At the HSE level, SnH4 in I-43m shows a computed E_gap of 6.75 eV. At the r²SCAN level, KNaSiF6 in P42/mmc shows a total magnetic moment per atom of 0.00 Bohr magnetons per atom. According to r2SCAN+U+rVV10, FeBr2Cl in C2/c has a site magnetic moment (max.) of 3.94 μB, a saturation magnetic polarisation J_s of 0.00 T and a FM stabilisation energy against the most favourable competing order of -129 meV per magnetic atom. At the r²SCAN level, CdTe shows a density of 5.65 g/cm³, a formation energy with respect to competing phases of -333 meV atom⁻¹ and an atomisation energy per atom of 2.24 eV/atom. In the lab, CdTe (F-43m) shows a density of 5.854 g/cm³ (single crystal, 293 K) and a cohesive energy of 2.2 eV per atom.